Simulation summary

When the Pt_{Si} defect in 3C-SiC (charge state +1, 1 unpaired electron) is calculated with r2SCAN (remark: rough, as its electronic state depends on the k-points), the Pt displacement from the ideal lattice site is 0.02 Å.